Computed values

rhombohedral AlLaO₃ [No. 167], manganese on the aluminum site, in its lowest form at each charge / HSE06 (remark: rough, as the host's stress is far from linear; the supercell may bias an open shell's anisotropy; not checked against measurements) / ΔE_form at ε_vol = -1.5% (hydrostatic), q = +1, EF at VBM: 17 meV / ΔE_form at ε_vol = +1.5% (hydrostatic), q = +1, EF at VBM: -16 meV / formation energy at -2% (001) biaxial strain relative to the unstrained crystal, charge state +1, Fermi level at the valence band maximum: 58 meV / formation energy at +2% (001) biaxial strain relative to the unstrained crystal, charge state +1, Fermi level at the valence band maximum: 38 meV / E_form(ε = -1%) − E_form(ε = 0), uniaxial σ ∥ [100], q = +1, EF = EV, lowest-energy orientation: 80 meV / E_form(ε = +1%) − E_form(ε = 0), uniaxial σ ∥ [100], q = +1, EF = EV, lowest-energy orientation: 26 meV
amine-functionalized monoclinic HfO₂(001) bearing 3.8 bridging NH₂ and 3.8 bridging OH groups per square nanometer, surface Hf atom (bonded to 5 O and N, and to Cl of the adsorbate; 1.3 Å below the adsorbate-free surface's top heavy atom) beside intact adsorbed Cl2, coverage 0.95 per nm² / HSE06 ΔSCF on r2SCAN+rVV10 geometries (remark: its lab check passed, but had no case like this; the surface is metastable, as it has a lower form; its calibration, in a metal, may not carry over; at best metastable, as a reacted form is lower; a bond of the surface opens; less sure for a transition metal in a compound) / Hf 4f7/2 BE (vs. E_vac of the adsorbate-free surface, one-point calibration to experiment): 20.64 eV
reaction Si₃H₈* + I* → SiH₃SiH₂SiH₂* + HI* on Si-terminated tetragonal MoSi₂(112) precovered with 5.6 I per nm², 1.24 nm² cell / r2SCAN+rVV10//rev-vdW-DF2 (remark: the same calculation in rev-vdW-DF2 missed its lab check on clean surfaces' barriers; the surface itself rearranges; the layer rearranges into a higher form than its reference, and a lower one may exist; the barrier may be far too high, as the path may not begin at the reactant's lowest pose; the search may have missed a lower arrangement of the layer) / activation energy relative to the separately adsorbed reactants: 1.50 eV / ETS − E(separately adsorbed products): 0.92 eV
In-Ga-Zn oxide (amorphous, 3:1:1 metal atomic ratio), Zn atom (bonded to 4 O at 1.96 to 2.00 Å), defect-free, quenched sample 8 / r2SCAN with semicore states (remark: such values missed their lab check; a learned potential made the glass) / zinc-67 quadrupolar coupling C_Q: 13.4 MHz
the reaction Mo((CH3)3CN)2(N(CH3)2)2* → Mo((CH3)3CN)2(N(CH3)2)* + N(CH3)2* on Si-terminated Mo5Si3(110) / r2SCAN+rVV10//rev-vdW-DF2 (remark: this method puts whole depositions too far uphill) / reaction energy relative to isolated adsorbed species, without coadsorbate interactions: -1.34 eV
OH⁻-mediated Al–As bond scission in the AlAs model cluster AlCl₂(H₂O)-AsH₂ in water, 3 further explicit waters, etchant at 1 mol/L, hydrolysis / B3LYP-D4/C-PCM (remark: this method missed its lab check; the metal has fewer neighbors than in many solids, so may react far more easily than its film; the metal may hold too few waters; ωB97M-V's barriers on metals are below measured ones) / free-energy increase ΔG at 25 °C between the two states identified by ωB97M-V as setting the barrier: 52.7 kJ mol⁻¹
the aqueous cleavage of the Zr-O bond of Zr(OH)F2-OZr(OH)3 (a cluster model of ZrO2) by HF2⁻, 3 further explicit waters, etchant at 1 mol/L, a path on which the metal first binds the new group / ωB97M-V/C-PCM//B3LYP-D4 (remark: this method missed its lab check; the change with temperature is unreliable; the metal has fewer neighbors than in many solids, so may react far more easily than its film; the metal may hold too few waters; ωB97M-V's barriers on metals are below measured ones; forms with a further bridge, which can be much lower, were left out) / log10(k_Eyring/s⁻¹) per bond at 80 °C with 1 mol/L etchant: 6.4
second intermediate in the aqueous cleavage of the Si-Sb bond of Si(OH)3-SbH2 (a cluster model of antimony-doped silicon) by F⁻, 3 further explicit waters, etchant at 1 mol/L, associative path; at this point: with the bond broken and a new group on the center / ωB97M-V/SMD//B3LYP-D4 / IAO charge on the central Si atom: 1.99 e / net atomic charge of the leaving Sb from IAO population analysis: -0.55 e / Wiberg bond order of the new Si–F bond: 0.60
bare Cu(100), surface Cu atom (bonded to 8 Cu, and to In of the adsorbate; level with the adsorbate-free surface's top heavy atom; one of 2 alike) beside reacted InMe3 (split into CH3In (on Cu) and 2 × CH3 (on Cu)), coverage 0.99 per nm² / r2SCAN+rVV10 (remark: other products may be lower) / min. Cu-Cu bond distance: 2.45 Å / longest Cu-Cu bond distance: 2.55 Å / surface–adsorbate Cu–In bond length: 2.60 Å
a free-standing (-111) film of 3 cation layers cut from monoclinic (P21/c) ZrO2, with 4 × (O replaced by 2 F) on each face per 44 Å² cell / r2SCAN+rVV10 (remark: not checked against measurements) / longitudinal surface stress along the 6.76 Å edge of the surface cell (negative if compressive): -0.28 N/m
aqueous cleavage of the Si-O bond of Si(OSiH3)2(O⁻)-OSiH3 (a cluster model of SiO2 in an alkali) by H3PO4, 3 further explicit waters, etchant at 1 mol/L, associative path / LC-ωPBE-D3(BJ)/SMD//B3LYP-D4 (remark: this method missed its lab check) / Gibbs energy of activation at 25 °C taken as the largest increase from the reactants or any preceding minimum: 55.7 kJ mol⁻¹ / log10(k_Eyring/s⁻¹) per bond at 25 °C with 1 mol/L etchant: 3.0
silicon (111) with a full monolayer of CH₃, one on each top-layer atom, etch step (*Si)3Si(CH3) + HBr(g) → (*Si)2SiBr(CH3) + *SiH (HBr breaking the Si-Si back bond), 1.15 nm² cell / HSE06-D3(BJ)//r2SCAN+rVV10 (remark: its k-points omit Γ, so the gap may be too wide) / theoretical initial thin-slab band gap including surface states: 1.81 eV / slab HOMO energy vs. vacuum before the reaction step: -4.37 eV / lowest unoccupied level of the slab relative to the vacuum level before reaction: -2.56 eV / theoretical thin-slab band gap including surface states after the reaction step and removal of any gaseous product: 1.87 eV / position of the slab's highest occupied electronic level after the step and loss of any gaseous product (vacuum level set to zero): -4.64 eV / slab LUMO energy vs. vacuum after reaction, with any gas-phase product removed: -2.76 eV
β-Ga₂O₃, calcium-vacancy pair (Ca(Ga)–Vac(O)), charge +3, spin 1, on the Ga site with 4 O at a mean 1.84 Å and the O site with 3 Ga at a mean 1.91 Å, about C1 symmetry, nucleus: O with 2 Ga at 1.91 to 2.07 Å and 1 Ca at 2.37 Å, with the most spin, mean of 2 alike / DD-PBE0 on HSE06 geometries / ¹⁷O hyperfine coupling (Axx + Ayy + Azz)/3: -29.4 MHz / axial component of the ¹⁷O hyperfine tensor, (A∥ − A_iso)/2: -63.7 MHz / ¹⁷O quadrupolar coupling constant CQ: -12.7 MHz / integrated spin magnetization in the atom's Voronoi volume: 0.844 electrons
hexagonal GaN, lithium-scandium pair (Li(Ga)–Sc(Ga)), charge -2, Cs symmetry, local vibrational mode: the 2nd highest of 9, mostly of atoms other than the defect's Li / r2SCAN (remark: may lie within the host's longitudinal optical band) / harmonic vibrational wavenumber: 760 1/cm / mode wavenumber in the harmonic approximation (one N 2.03 Å from the defect's Li labelled as ¹⁵N rather than ¹⁴N): 753 1/cm
clean Al(111), ordered monolayer of the carboxylic acid C7H6O2 (R-COOH → RCOO* + ½ H2, R = phenyl), 3.63 molecules per nm², 1 per cell / rev-vdW-DF2 (remark: not checked against measurements) / work function of the surface without the monolayer: 4.25 eV
gaseous PdOF, name: fluorooxopalladium / binary-encounter-Bethe (BEB) theory on G0W0 levels//ωB97X-D3(BJ) (remark: not checked against measurements) / total electron-impact ionization cross section at 100 eV: 8.10 Å² / total electron-impact ionization cross section at 200 eV: 7.16 Å² / total electron-impact ionization cross section at 500 eV: 4.62 Å² / total electron-impact ionization cross section at 1000 eV: 2.91 Å²
aqueous cleavage of the Si-O bond of Si(CH₂NH₂)(OH)₂-OSiH₃ (a cluster model of a low-k film or a silane's monolayer) by H₃PO₄, 3 further explicit waters, etchant at 1 mol/L, associative path / r2SCAN-D4/SMD//B3LYP-D4 (remark: this method missed its lab check; the change with temperature is unreliable) / log10(k_Eyring/s⁻¹) per bond at 80 °C with 1 mol/L etchant: 5.4 / log10(k_Eyring/s⁻¹) per bond at 160 °C with 1 mol/L etchant: 6.6
non-crystalline In-Zn oxide of metal composition In:Zn = 1:3, Zn atom (bonded to 4 O; 2.36 Å from the defect) at interstitial H (charge -1; as a hydroxyl; nearest metals Zn at 2.4 Å, Zn at 2.9 Å, In at 2.9 Å, Zn at 2.9 Å and In at 3.0 Å) / r2SCAN (remark: such values missed their lab check; a learned potential made the glass; it may ionize in a larger cell; metals trap two of the electrons, and in HSE06 such forms are almost never as stable as charge +1; includes a lasting rearrangement of the glass) / zinc-67 quadrupolar coupling C_Q: 14.2 MHz / asymmetry parameter of the nuclear quadrupole interaction: 0.29
TS of the ligand exchange SiF₃CH₃(g) + Al(CH₃)₃(g) → SiF₂(CH₃)₂(g) + Al(CH₃)₂F(g), singlet path / ωB97X-D3(BJ) / r_Al–F (forming bond): 1.80 Å / MBO of the forming Al–F bond: 0.59
near-interface As vacancy at Al₂O₃ on As-terminated In₀.₅Ga₀.₅As(001), 9.7 Å into the In0.5Ga0.5As from interface 1, the upper As-terminated (001) face of In0.5Ga0.5As against Al2O3, at a site bonded to 2 Ga + 2 In / TASK (remark: one site in one model; the same calculation in HSE06 missed its lab check) / U_eff = E(q+1) + E(q−1) − 2E(q) at q = +2: -0.48 eV / U_eff = E(q+1) + E(q−1) − 2E(q) at q = +1: 1.51 eV
noncrystalline SiO₂ surface with 4.1 OH per 100 Å², etch step (*O)2SiCl2 + HCl(g) + H2O(g) → (*O)SiCl3 + *OH + H2O(g) (HCl breaking the Si-O back bond, with H2O as the proton's relay; once the site has reacted with 1 HCl), at the Si that starts bonded to O at 1.60, O at 1.61, Cl at 2.02 and Cl at 2.04 Å, whose 1.61 Å bond breaks, 1.45 nm² cell / HSE06-D3(BJ)//r2SCAN+rVV10 with a CCSD(T) cluster correction (remark: r2SCAN+rVV10 missed its lab check on barriers; a proton is already shared or passed in the adsorbed state; one patch of a glass that a learned potential made; one site of one small amorphous model; the surface is metastable, as it has a lower form) / E(TS) − E(adsorbed reactants): 1.08 eV / overall barrier height (greatest energy of any state above any preceding one, desorption steps included): 1.08 eV
pre-reaction complex of the gas-phase protolysis Al(CH₃)₂Cl + (CH₃)₃CNH₂ → Al((CH₃)₃CNH)(CH₃)₂ + HCl, singlet / ωB97X-D3(BJ) / length of the Al–Cl bond that is cleaved in the reaction: 2.18 Å / MBO of the Al–Cl bond that breaks in the reaction: 1.00 / length of the H–N bond that is cleaved in the reaction: 1.02 Å / MBO of the H–N bond that breaks in the reaction: 0.94 / Al-N bond distance (bond that forms during the reaction): 2.05 Å / Mayer bond order for the aluminum–nitrogen bond established in the course of the reaction: 0.53
fluorinated bixbyite In₂O₃(111), F areal density 3.4 × 10¹⁴ cm⁻², reaction In* + 3 F* + THF(g) → In vacancy + InF3(THF)(g) at a top In atom (originally bonded to 3 O and 3 F), 1.78 nm² cell / HSE06-D3(BJ)//r2SCAN+rVV10 (remark: not checked against measurements) / overall ΔE per removed atom: 4.88 eV
one adsorbed Al atom on a (0001)-oriented Ti substrate compressed by 1.5% along both in-plane directions / transition-state theory on PBEsol (remark: not checked against measurements; the program warned about an electronic state; only a scale, as the barrier is under 3 kT) / Γ_hop per path in the easiest direction at 25 °C: 1.2e+12 s⁻¹ / Γ_hop per path in the easiest direction at 100 °C: 1.5e+12 s⁻¹ / Γ_hop per path in the easiest direction at 250 °C: 2e+12 s⁻¹ / Γ_hop per path in the easiest direction at 400 °C: 2.3e+12 s⁻¹